First-principles data

Y2Pt9Sb (space group P4/mmm) | r2SCAN | Y 4d electron count per atom (filled states): 2.2 | occupied Y 4d band centre relative to E_F: -3.51 eV | Pt 5d electron count per atom (filled states): 9.0 | occupied Pt 5d band centre relative to E_F: -3.22 eV | Sb 5s electron count per atom (filled states): 1.7 | occupied Sb 5s band centre relative to E_F: -10.34 eV
Na6CoF8 (space group Fm-3m, no. 225) | r²SCAN+U | Co–F nearest-neighbor distance: 2.05 Å | Na–F nearest-neighbor distance: 2.29 Å
SrCa2Pd7Pt2 (space group R-3m) | r2SCAN | free-carrier plasma energy without interband screening: 3.01 eV | smallest eigenvalue of the unscreened plasma frequency tensor: 2.84 eV | lowest volume plasmon energy E_p: 8.61 eV | quasi-static Q_LSPR (−ε_1/ε_2) at 633 nm: 0.34 | solar absorptance of an opaque sample: 39 % | visible light transmission (VLT) through a 10 nm film: 25 %
ScNi2Ga2 (space group I4/mmm, no. 139) | r2SCAN | color coordinate L*: 74 | CIELAB red-green coordinate a*: 7 | CIE b*: 4 | C*_ab: 8
TmMoO4Br (space group P-1, no. 2) | r2SCAN | Br 4p electron count per atom (filled states): 5.4 | occupied Br 4p band centre relative to the VBM: -1.32 eV
CaAgBi (space group P-62m) | r²SCAN+rVV10 | mean Bader charge on calcium atoms: 1.39 e | mean Bader charge on silver atoms: -0.28 e | mean Bader charge on bismuth atoms: -1.11 e
CoHfF6 (space group R-3m) | HSE06 | max abs(m) in Co atomic spheres: 2.67 μ_B
Ca2Cu4Ga3Sn (space group P-4m2) | r2SCAN | reflectance at a wavelength of 450 nm: 59 % | reflectance at a wavelength of 550 nm: 71 % | reflectance at a wavelength of 633 nm: 73 % | reflectance at a wavelength of 650 nm: 73 %